First-principles data

| Compound | Space group | Case | Method | Remark | Result |
|---|---|---|---|---|---|
| LiO2Ti | R3m | - | LDA (VWN) | - | D(E) averaged from about 0.2 eV below to about 0.2 eV above EF 0.390 states/eV per atom; mean Fermi velocity ⟨vF⟩ 3.903 10⁵ m/s |
| MoOsTa2 | Fm-3m | under biaxial strain of +3% in the (001) plane | DFT (PBEsol) | - | D(E) averaged from about 0.2 eV below to about 0.2 eV above EF 0.298 states/eV per atom; mean Fermi velocity ⟨vF⟩ 4.746 10⁵ m/s; strain energy 49.19 meV atom⁻¹; average in-plane stress (tensile positive) 15.64 GPa |
| C2GeSi2Sn | P3m1 | - | WC | - | D(E) averaged from about 0.2 eV below to about 0.2 eV above EF 0.133 states/eV per atom |
| InAs | P4/nmm | - | vdW-DF-cx | doubtful | D(E) averaged from about 0.2 eV below to about 0.2 eV above EF 0.204 states/eV per atom |
| AlGa3N2Sb2 | Cm | - | DFT (PBEsol) | - | D(E) averaged from about 0.2 eV below to about 0.2 eV above EF 0.196 states/eV per atom |
| BrGe2H5Rb2 | P4/mmm | - | DFT (PBE) | doubtful | D(E) averaged from about 0.2 eV below to about 0.2 eV above EF 0.047 states/eV per atom |
| MgGeN2 | P-6m2 | - | DFT (PBEsol) | doubtful | D(E) averaged from about 0.2 eV below to about 0.2 eV above EF 0.070 states/eV per atom |
| CuGaSSe | P3m1 | under biaxial strain of -1% in the (11-20) plane | DFT (PBE) | - | D(E) averaged from about 0.2 eV below to about 0.2 eV above EF 0.259 states/eV per atom; mean Fermi velocity ⟨vF⟩ 2.426 10⁵ m/s; strain energy 1.357 meV atom⁻¹; average in-plane stress (tensile positive) -0.951 GPa |
| GdO2STi | P4/mmm | - | DFT (PBE) | doubtful | D(E) averaged from about 0.2 eV below to about 0.2 eV above EF 0.868 states/eV per atom; DOS spin polarization near EF -66.35 % |
| SSeTi | - | two-dimensional structure | DFT (PBE) | - | D(E) averaged from about 0.2 eV below to about 0.2 eV above EF 0.225 states/eV per atom |
| bcc titanium | - | - | DFT (PBEsol) | - | D(E) averaged from about 0.2 eV below to about 0.2 eV above EF 2.150 states/eV per atom; mean Fermi velocity ⟨vF⟩ 3.108 10⁵ m/s |
| rock salt zirconium carbide | - | at 15 GPa | DFT (PBE) | - | D(E) averaged from about 0.2 eV below to about 0.2 eV above EF 0.147 states/eV per atom |